First-principles data

crystal & case & theory & remark & minimum energy thermochemically required for the reaction at 0 K [eV] \\
\hline
reaction CF₃CHFCHF₂(g) + e⁻ → CHF₂CFCF₃⁺(g) + H(g) + 2e⁻ & parent molecule: 1,1,1,2,3,3-hexafluoropropane & r2SCAN-D4//ωB97X-D3(BJ) & - & 13.83 \\
gas-phase ion-pair formation e⁻ + AuMe(CNMe) → Au(CNMe)⁺ + CH3⁻ + e⁻ & CNMe: methyl isocyanide & PBE0-D3(BJ)//ωB97X-D3(BJ) & not checked against measurements & 9.86 \\
the gas-phase dissociative electron attachment e⁻ + SiH2(NEt2)2 → SiH(NEt2)2 + H⁻ & - & PBE0-D3(BJ)//ωB97X-D3(BJ) & not checked against measurements & 3.14 \\
the gas-phase dissociative ionization e⁻ + Hf(MeCp)2Me(OMe) → Hf(MeCp)Me(OMe)⁺ + MeCp + 2 e⁻ & - & r2SCAN-D4//ωB97X-D3(BJ) & not checked against measurements & 9.60 \\
gas-phase ion-pair formation e⁻ + GaF3(py) → GaF2(py)⁺ + F⁻ + e⁻ & py: pyridine & ωB97M-V//ωB97X-D3(BJ) & not checked against measurements & 8.68 \\
gas-phase dissociative electron attachment e⁻ + V(O)Me3 → VMe3⁻ + O & - & r2SCAN-D4//ωB97X-D3(BJ) & not checked against measurements & 6.13 \\
gas-phase dissociative electron attachment e⁻ + BMe3(NCMe) → BMe2(NCMe) + CH3⁻ & NCMe: acetonitrile & B2GP-PLYP-D3(BJ)//ωB97X-D3(BJ) & not checked against measurements & 2.68 \\
the gas-phase dissociative electron attachment e⁻ + TiCl(OH) → Ti(OH)⁻ + Cl & - & r2SCAN-D4//ωB97X-D3(BJ) & not checked against measurements & 4.60 \\
gas-phase dissociative ionization e⁻ + Ta(NtBu)Br3 → Ta(NtBu)Br2 + Br⁺ + 2 e⁻ & - & ωB97M-V//ωB97X-D3(BJ) & not checked against measurements & 15.84 \\
reaction CHFBr(g) + e⁻ → CFBr⁺(g) + H(g) + 2e⁻ & - & r2SCAN-D4//ωB97X-D3(BJ) & not checked against measurements & 12.98 \\
SbH⁻ + Br dissociation channel of electron attachment to an isolated SbHBr molecule & - & PBE0-D3(BJ)//ωB97X-D3(BJ) & not checked against measurements & 1.45 \\
gas-phase dissociative ionization e⁻ + BH3(NCMe) → BH2(NCMe) + H⁺ + 2 e⁻ & NCMe: acetonitrile & PBE0-D3(BJ)//ωB97X-D3(BJ) & not checked against measurements & 16.64 \\